Calculated properties

* CoNi2 (Immm, orthorhombic): MACE-MPA-0 (machine-learned potential) softest optical mode frequency at q = 0 (negative if unstable) 169.8 cm-1
* SrLaIr (P3m1, trigonal), gadolinium atom occupying a lanthanum lattice site, 1 out of 9: PBEsol N(E) within ~0.4 eV of EF 0.517 states/eV per atom, spin polarization near the Fermi level -1.06 %, total spin moment per cell 7.148 Bohr magnetons, highest spin moment of any atom 6.922 Bohr magnetons
* Ru15Rh (Amm2, orthorhombic), neutral ruthenium vacancy (site 1 of 11), 48-atom simulation cell: r2SCAN N(E) within ~0.4 eV of EF 0.836 states/eV per atom
* CaIrSn (P31m, trigonal), indium atom occupying a tin lattice site, 1 out of 9: r2SCAN N(E) within ~0.4 eV of EF 0.466 states/eV per atom
* HfTa3C2As2 (P3m1), (11-20) surface, 6.6 Å film: HSE06 workfunction 4.2 eV
* LiCaGaF6 (P312, trigonal): HSE06 V/N 12 Å^3/atom
* Rh5Ge7 (I4mm): HSE06 N(E) within ~0.4 eV of EF 0.326 states/eV per atom
* Cs2MnBr6, (111)-oriented slab, thickness t ≈ 12 Å (ordered-cell indices): LDA highest spin moment of any atom 2.848 Bohr magnetons
* NiSbO2 (C2221), (001) surface, 9.8 Å film: HSE06 (remark: doubtful: it includes the strain energy of another functional's geometry) γ_surf 0.7 J/m^2
* Rb2LaBiS4 (P2/m, monoclinic), neutral sulfur vacancy (next to 1 Bi and 2 La), 32-atom simulation cell: HSE06 average outward breathing displacement of the defect's nearest neighbours -0.066 Å, maximum change in position of a host atom 0.567 Å
* TiTaO4, (010)-oriented slab, thickness t ≈ 11 Å (ordered-cell indices): HSE06 ionization potential 4.7 eV
* Co4ZrNbGe4 (Cmmm, orthorhombic): HISS+SOC N(E) within ~0.4 eV of EF 0.318 states/eV per atom, formation energy referenced to the I4/mmm phases of Co2ZrGe2 and Co2NbGe2 2.383 meV/atom